{"compound": "isolated neutral Al–Ru atom pair", "system": "energies in the center-of-mass system, classical scattering by the repulsive branch of the lowest state identified", "method": "scalar-relativistic CCSD(T)", "remark": "not checked against measurements; a point of its curve is missing", "diffusion cross section at 100 eV [Å²]": 3.59}
{"compound": "isolated neutral Sr–W atom pair", "system": "energies in the center-of-mass system, classical scattering by the repulsive branch of the lowest state identified", "method": "scalar-relativistic ωB97M-V", "remark": "not checked against measurements", "diffusion cross section at 100 eV [Å²]": 5.05, "diffusion cross section at 300 eV [Å²]": 3.26, "diffusion cross section at 1000 eV [Å²]": 1.85, "diffusion cross section at 3000 eV [Å²]": 1.02}
{"compound": "isolated neutral Cr–Ag atom pair", "system": "energies in the center-of-mass system, classical scattering by the repulsive branch of the lowest state identified", "method": "scalar-relativistic LDA", "remark": "not checked against measurements", "diffusion cross section at 100 eV [Å²]": 4.02, "diffusion cross section at 300 eV [Å²]": 2.49, "diffusion cross section at 1000 eV [Å²]": 1.38, "diffusion cross section at 3000 eV [Å²]": 0.730}
{"compound": "isolated neutral Na–Ag atom pair", "system": "energies in the center-of-mass system, classical scattering by the repulsive branch of the lowest state identified", "method": "scalar-relativistic CCSD(T)", "remark": "not checked against measurements", "diffusion cross section at 100 eV [Å²]": 3.53, "diffusion cross section at 300 eV [Å²]": 2.07, "diffusion cross section at 1000 eV [Å²]": 1.02, "diffusion cross section at 3000 eV [Å²]": 0.482}
{"compound": "an isolated pair of neutral Co and Tc atoms", "system": "lowest electronic state found, classical scattering by the repulsive part of the potential, by centre-of-mass energy", "method": "scalar-relativistic LDA", "remark": "not checked against measurements", "diffusion cross section at 100 eV [Å²]": 3.56, "diffusion cross section at 300 eV [Å²]": 2.34, "diffusion cross section at 1000 eV [Å²]": 1.36, "diffusion cross section at 3000 eV [Å²]": 0.731}
{"compound": "isolated neutral Fe–Zr atom pair", "system": "energies in the center-of-mass system, classical scattering by the repulsive branch of the lowest state identified", "method": "scalar-relativistic MP2", "remark": "not checked against measurements; less sure, as one determinant describes the pair poorly; far from CCSD(T), as second order isn't enough", "diffusion cross section at 100 eV [Å²]": 3.45, "diffusion cross section at 300 eV [Å²]": 2.31, "diffusion cross section at 1000 eV [Å²]": 1.34, "diffusion cross section at 3000 eV [Å²]": 0.699}
{"compound": "an isolated pair of neutral Cd and In atoms", "system": "lowest electronic state found, classical scattering by the repulsive part of the potential, by centre-of-mass energy", "method": "scalar-relativistic PBE0", "remark": "not checked against measurements", "diffusion cross section at 100 eV [Å²]": 5.44, "diffusion cross section at 300 eV [Å²]": 3.54, "diffusion cross section at 1000 eV [Å²]": 1.97, "diffusion cross section at 3000 eV [Å²]": 1.08}
{"compound": "an isolated pair of neutral Kr and Sn atoms", "system": "lowest electronic state found, classical scattering by the repulsive part of the potential, by centre-of-mass energy", "method": "scalar-relativistic MP2", "remark": "not checked against measurements", "diffusion cross section at 100 eV [Å²]": 5.24, "diffusion cross section at 300 eV [Å²]": 3.22, "diffusion cross section at 1000 eV [Å²]": 1.79, "diffusion cross section at 3000 eV [Å²]": 0.933}
{"compound": "isolated neutral Rb–Pb atom pair", "system": "energies in the center-of-mass system, classical scattering by the repulsive branch of the lowest state identified", "method": "scalar-relativistic CCSD(T)", "remark": "not checked against measurements", "diffusion cross section at 100 eV [Å²]": 5.78, "diffusion cross section at 300 eV [Å²]": 3.59, "diffusion cross section at 1000 eV [Å²]": 2.03, "diffusion cross section at 3000 eV [Å²]": 1.10}
{"compound": "isolated neutral Ru–Sb atom pair", "system": "energies in the center-of-mass system, classical scattering by the repulsive branch of the lowest state identified", "method": "scalar-relativistic PBE0", "remark": "not checked against measurements", "diffusion cross section at 100 eV [Å²]": 5.34, "diffusion cross section at 300 eV [Å²]": 3.44, "diffusion cross section at 1000 eV [Å²]": 1.92, "diffusion cross section at 3000 eV [Å²]": 1.05}
{"compound": "isolated neutral Se–Kr atom pair", "system": "energies in the center-of-mass system, classical scattering by the repulsive branch of the lowest state identified", "method": "scalar-relativistic ωB97M-V", "remark": "not checked against measurements", "diffusion cross section at 100 eV [Å²]": 4.55, "diffusion cross section at 300 eV [Å²]": 2.74, "diffusion cross section at 1000 eV [Å²]": 1.46, "diffusion cross section at 3000 eV [Å²]": 0.763}
{"compound": "isolated neutral P–Rb atom pair", "system": "energies in the center-of-mass system, classical scattering by the repulsive branch of the lowest state identified", "method": "scalar-relativistic Hartree-Fock", "remark": "not checked against measurements", "diffusion cross section at 100 eV [Å²]": 4.10, "diffusion cross section at 300 eV [Å²]": 2.33, "diffusion cross section at 1000 eV [Å²]": 1.10, "diffusion cross section at 3000 eV [Å²]": 0.514}